atomic phosphorus incorporated interstitially just below the Si-terminated (111) facet of CoSi2, 2.0 P atoms/nm², most stable site up to 2.58 Å deep
functional: rev-vdW-DF2
remark: this method missed its lab check on pure metals; the thin clean slab is slightly more stable with its upper planes slid; metastable, as a structure with a displaced host atom lies over 1 eV lower
P absorption energy E_abs referenced to gas-phase PH3 − 3/2 H2 (negative values are exothermic): 2.49 eV
energy with respect to surface-adsorbed P: 3.12 eV

wurtzite AlN containing 8.33 at.% antimony relative to total cations, stress-free, one quasi-random Al44Sb4N48 cell
functional: PBEsol
remark: the same calculation in r2SCAN+rVV10 missed its lab check
electromechanical coupling coefficient k_t²: 2.1 %

amorphous In-Zn oxide (In:Zn = 1:2), O atom (bonded to 1 In and 3 Zn; 3.10 Å from the defect) at an O vacancy (charge 0; the missing O was bonded to 1 In and 3 Zn; nearest metals In at 1.9 Å, Zn at 2.0 Å, Zn at 2.5 Å, Zn at 2.6 Å and Zn at 3.3 Å)
functional: r2SCAN
remark: such values missed their lab check; a learned potential made the glass; the structure isn't a minimum in HSE06; includes a lasting rearrangement of the glass
oxygen-17 quadrupolar coupling C_Q: 2.80 MHz
quadrupolar asymmetry parameter η_Q: 0.83

reaction SiCl* → Cl* + Si* on Si-terminated Mo5Si3(110)
functional: rev-vdW-DF2
remark: not checked against measurements
ΔE_r (each adsorbed species calculated separately): -0.14 eV